DFT results

We ran HSE06 on Ni2Co4PdPt (Pm) (remark: doubtful) and found that its mean atomic volume is 13.0 Å³ per atom.